First-principles data

We ran HSE06 on a complex of an interstitial hydrogen atom and an interstitial hydrogen atom in cubic yttrium oxide (charge -1, spin 1/2, about C3 symmetry, nucleus: H with 6 O at 2.40 to 2.54 Å and 4 Y at 2.45 to 2.49 Å, part of the defect and with the most spin) (remark: this charge is never the stable one) and found that its ¹H HFC Axx (principal value of smallest magnitude) is 1138 MHz, its middle principal ¹H HFC value by magnitude is 1138 MHz and its ¹H HFC Azz (principal value of largest magnitude) is 1140 MHz.